Computed values

| Crystal | Space group | System | Theory | Remark | Result |
|---|---|---|---|---|---|
| orthorhombic Co2Te2ClBr | Pmm2 | neutral Te-on-Co antisite defect (next to 2 Br and 4 Te), supercell size: 24 atoms | HSE06 | - | spin polarization near EF -19.13 %; largest local spin magnetic moment μ_spin 0.856 μ_B |
| tetragonal BiGaO2S | P4mm | P atom occupying a S lattice site, 1 of 6 replaced | r2SCAN | - | calculated maximum bandgap in the neighbourhood of the Fermi energy 0.790 eV; calculated ε(lowest unoccupied) − ε(highest occupied) 0.289 eV |
| trigonal Sr3TiAl2O9 | P-3m1 | - | PBEsol | - | formation energy -2.9 eV atom⁻¹ |
| monoclinic ScZrCoSi2 | C2/m | - | PBEsol | - | density of states N(E) averaged over approximately EF ± 0.4 eV 0.599 states/eV per atom |
| trigonal Co2AlSi2 | P-3m1 | Ru atom occupying a Co lattice site, 1 of 12 replaced | AM05 | - | density of states N(E) averaged over approximately EF ± 0.4 eV 0.364 states/eV per atom |
| tetragonal Ti2PdSi2 | P4/mbm | neutral Si-on-Pd antisite defect, supercell size: 30 atoms | r2SCAN | - | average displacement of first-nearest-neighbor atoms away from the defect site 0.054 Å; largest displacement of a host atom 0.105 Å |
| FeZrBr6 | C2/m | Cu substituting for Fe, 1 in 4 | rVV10 | - | cell parameter a 6.615 Å; lattice parameter b 11.38 Å; lattice constant c 6.280 Å; ⟨d⟩ from the doped site to its 6 NNs 2.677 Å; per-atom volume change ΔV/V0 0.379 % |
| BaNiGe | Pnma | (010) surface, 4.2 Å film | r2SCAN | - | average nearest-neighbour interatomic distance 2.492 Å; extent of the slab's atomic coordinates along the surface normal 3.077 Å; min. internuclear distance 2.227 Å |
| Ni2Mo3O8 | P63mc | - | r2SCAN | doubtful: a label or description may not fit the structure that was computed | formation energy -1.8 eV atom⁻¹ |
| monoclinic HfZrTiTe6 | Cm | nanosheet, 2L | r2SCAN+D3(BJ) | - | average nearest-neighbour interatomic distance 2.828 Å; geometric thickness (center to center of the outermost atoms) 10.32 Å; mean interlayer spacing ⟨d⟩ 6.736 Å |
| tetragonal Na2MnSnSe4 | P-4 | neutral Na monovacancy (site 1 of 2), relative to the pure elements, supercell of 32 atoms | HSE06 | doubtful: it includes the strain energy of another functional's geometry | formation energy E_f 3.2 eV |
| Sn3Si3N8 | C2 | Al substituting for Si (site 2 of 2), 1 in 6 | r2SCAN | - | ΔE_sub 0.3 eV |
| tetragonal CaRuPtSi2 | I-4m2 | neutral Ca-on-Pt antisite defect, supercell size: 25 atoms | mBEEF | - | density of states N(E) averaged over approximately EF ± 0.4 eV 0.421 states/eV per atom |
| tetragonal Y3Fe2B2N3 (100) | I4/mmm | 5.1 Å thick film | vdW-DF2 | - | magnetization M 0.3 μB/atom |
| trigonal arsenic | P-3m1 | - | r2SCAN+D3(BJ) | - | calculated ε(lowest unoccupied) − ε(highest occupied) 0.000 eV |
| HfZrTiNi | I4/mmm | - | PET-OMat-S (machine-learned potential) | - | average volume per atom 18 Å³/atom |
| SrTa2Nb2O6 | P4/mmm | neutral O vacancy (4-fold site), 33-atom cell | PBEsol | - | density of states N(E) averaged over approximately EF ± 0.4 eV 0.338 states/eV per atom |
| tetragonal ScZrP2 | P4/mmm | B atom occupying a P lattice site (next to 2 Sc and 4 Zr), 1 of 16 replaced | r2SCAN+SOC | - | ΔE_sub 2.0 eV |
| orthorhombic La2PdCu | Amm2 | - | PET-OMat-S (machine-learned potential) | - | formation energy -0.5 eV atom⁻¹ |
| TiTaCr4 | F-43m | Mn substituting for Ti, 1 in 4 | r2SCAN | - | cell parameter a 6.841 Å; ⟨d⟩ from the doped site to its 16 NNs 2.858 Å; per-atom volume change ΔV/V0 -0.677 % |
| tetragonal potassium tetrafluoroargentate(III) | I4/mcm | neutral Ag monovacancy, supercell size: 24 atoms | PBEsol+SOC | - | calculated maximum bandgap in the neighbourhood of the Fermi energy 0.949 eV; calculated ε(lowest unoccupied) − ε(highest occupied) 0.048 eV |
| tetragonal K2NaCdF6 (100) | I4/m | 12.0 Å thick film | r2SCAN | - | WF 8.0 eV |
| tetragonal CsCu4S3 | P4/mmm | - | r2SCAN+SOC | - | density of states N(E) averaged over approximately EF ± 0.4 eV 0.510 states/eV per atom |
| orthorhombic Ba2AuZn3 | Fmmm | Ga atom occupying an Au lattice site, 1 of 4 replaced | r2SCAN | doubtful | ΔE_sub 0.6 eV |
| monoclinic Pb3SSe2 | P21/m | - | PET-OMAD-S (machine-learned potential) | - | average volume per atom 28 Å³/atom |
| hexagonal Hf10In3Sb3 | P-62m | neutral O at an interstitial site, supercell size: 32 atoms | HSE06 | - | density of states N(E) averaged over approximately EF ± 0.4 eV 0.442 states/eV per atom |
| tetragonal PtAu5Ag4 (101) | P4/mmm | 11.3 Å thick film | N12 | - | WF 4.4 eV |
| monoclinic InAlSe2 (010) | C2/c | 12.1 Å thick film | PBEsol | - | ionization potential 5.4 eV |
| monoclinic ZnSeF | C2 | - | HSEsol | - | calculated energy gap 2.8 eV |
| orthorhombic Co4GaAl3 | Pmmm | neutral Co monovacancy (next to 4 Al and 4 Ga), relative to the pure elements, supercell of 32 atoms | r2SCAN | - | formation energy E_f 0.6 eV |
| monoclinic GeSi3C3Sn | C2 | neutral Sn-on-Si antisite defect (next to 2 C), relative to the pure elements, supercell of 32 atoms | LDA | doubtful: it includes the strain energy of another functional's geometry | formation energy E_f 1.9 eV |
| triclinic Sn8Si7C | P1 | Bi atom occupying a Si lattice site (site 7 of 7), 1 of 14 replaced | HSE06 | - | density of states N(E) averaged over approximately EF ± 0.4 eV 0.116 states/eV per atom |